Computed values

compound; symmetry; system; method; remark; result
single copper adatom at a close-packed step of Ir(100); -; -; transition-state theory on RPBE with r2SCAN+rVV10's prefactor; the same calculation in r2SCAN+rVV10 missed its lab check on barriers; "per-path rate constant for hopping along the foot of the step at 25 °C 19000 s⁻¹; per-path rate constant for hopping along the foot of the step at 100 °C 960000 s⁻¹; per-path rate constant for hopping along the foot of the step at 250 °C 8.6e+07 s⁻¹; per-path rate constant for hopping along the foot of the step at 400 °C 1e+09 s⁻¹"
Al substituting for Zr in amorphous Cu₅₀Zr₅₀; -; mean across local environments, one per site; r²SCAN; a learned potential made the glass; "atoms-in-molecules (AIM) charge on Al 0.48 e; Bader atomic volume of Al 14.7 Å³; m_Al 0.0 μB; first-neighbour distance of the Al atom 2.62 Å"
zinc blende Si₀.₅Ge₀.₅; -; silicon vacancy, chemically ordered alloy, most stable configuration at every charge state; HSE06; "the spin is unsure; not checked against measurements"; "V_rel (q = -1, EF = VBM) -12.0 Å³; V_rel (q = -1, EF = CBM) -9.2 Å³; formation energy shift per percent of tensile biaxial (001) strain, q = -1, at EF = EV 82 meV/%; lowest slope of formation energy vs. tensile strain among defect orientations, uniaxial stress along [110], charge -1, Fermi level at the valence band maximum 33 meV/%; formation energy change per unit tensile strain under [110] uniaxial stress, highest value over orientations, q = -1, EF at the valence band maximum 46 meV/%"
rutile TiO₂; -; P1 film, (101) orientation, epitaxially clamped to WO₂; PBEsol; not checked against measurements; "lowest zone-centre optical mode frequency (24-atom cell, LO–TO splitting neglected) 68 1/cm; highest zone-centre optical phonon frequency in the 24-atom cell without LO-TO splitting 762 1/cm"
SrAu5; P6/mmm; r2SCAN structure; r2SCAN + Boltzmann transport with a constant mean free path; not checked against measurements; "[ρ(B) − ρ(0)]/ρ(0) (orbital, B ⊥ J, mean of three axes, Bλ = 100 T nm) 3.5 %; [ρ(B) − ρ(0)]/ρ(0) (orbital, B ⊥ J, mean of three axes, Bλ = 1000 T nm) 64 %; orbital magnetoresistance with field parallel to current (average of three axes, B times mean free path = 100 T nm) 1.8 %; orbital magnetoresistance with field parallel to current (average of three axes, B times mean free path = 1000 T nm) 28 %"
La replacing Al at the 180° (213̄0) DW in wurtzite-phase AlN; -; IDB*-type boundary kinked every 2½ cells, advancing by displacement of its kinks, defect in the 0 charge state, 82 Å² of wall per defect; LDA on r2SCAN+rVV10 geometries; not checked against measurements; "migration barrier for the domain-wall step through the defect, easier direction 0.684 eV; domain-wall step barrier through the defect, harder direction 0.751 eV; largest overall uphill energy for the domain wall to get past the defect, easier of the two directions 1.149 eV; largest overall uphill energy for the domain wall to get past the defect, harder of the two directions 1.178 eV; domain-wall propagation barrier in the absence of the defect, at equal wall area 0.976 eV"
wurtzite GaN with Mg on 25% of the cation sites and W on 8.33% of the cation sites; -; stress-free, one quasi-random Ga32Mg12W4N48 cell; r2SCAN+rVV10; not checked against measurements; square of the thickness-mode electromechanical coupling factor kt 3.4 %
c-BN; -; copper-on-boron substitution, q = -2; r²SCAN; -; Cu self-force constant (same in all directions) 23.9 eV/Å²